Simulation summary

## Mn2Co2Pd2GaAl (P-4m2)
DFT (PBEsol) results
incompressibility: 182 GPa

## tetragonal FeRh4Zn2Sn (P4/mmm)
DFT-LDA results
incompressibility: 224 GPa

## orthorhombic tin monoxide (SnO) (Pnma)
r2SCAN+rVV10 results
incompressibility: 21 GPa
experiment: SnO (P4/nmm): bulk modulus = 35 GPa

## NbTaGe (I4/mmm)
HSE06 hybrid DFT results
incompressibility: 190 GPa